First-principles data

Q: What does DFT-HSE06 give for B on Ga's site next to a vacancy of Ga in zinc-blende GaAs (space group F-43m) (charge -2, spin 1/2, about Cs symmetry, nucleus: As with 1 B at 2.13 Å and 2 Ga at 2.50 Å, with the most spin)?
A: The arsenic-75 quadrupolar coupling constant CQ is 82.4 MHz, the electric field gradient asymmetry parameter is 0.36, the spin-up minus spin-down electron count in the atom's Voronoi cell is 0.566 electrons, the site-projected net spin of s character (PAW sphere) is 0.018 electrons, the l = 1 component of the spin population in the atom's PAW sphere is 0.285 electrons and the d-orbital spin population in the atom's PAW sphere is -0.001 electrons.